DFT results

Formula; Space group; System; Method; Remark; Result
cubic boron monoarsenide; F-43m; H dopant on an As site, uncharged defect, hydrogen relaxed away from the ideal site; r²SCAN; -; "on-site IFC of H (softest axis) 2.7 eV/Å²; H self-force constant in the principal direction of intermediate stiffness 2.7 eV/Å²; H self-force constant along the stiffest principal axis 24.8 eV/Å²"
rock-salt magnesium monoxide; -; H dopant on an O site, in the q = +1 charge state; r²SCAN; -; onsite force constant Φii of the hydrogen atom along any direction 3.6 eV/Å²
diamond cubic elemental silicon; Fd-3m; H interstitial defect, in the q = -1 charge state; HSE06; from a small supercell, whose images affect the defect strongly; "on-site IFC of H (softest axis) 2.1 eV/Å²; H self-force constant in the principal direction of intermediate stiffness 2.1 eV/Å²; H self-force constant along the stiffest principal axis 3.8 eV/Å²"
zinc-blende gallium monoarsenide; -; H dopant on an As site, neutral, H relaxed off-center, resembling a vacancy-interstitial pair; HSE06; "from a small supercell, whose images affect the defect strongly; rough, as an atom is too loosely held to be harmonic"; "on-site IFC of H (softest axis) 0.9 eV/Å²; H self-force constant in the principal direction of intermediate stiffness 1.0 eV/Å²; H self-force constant along the stiffest principal axis 11.8 eV/Å²"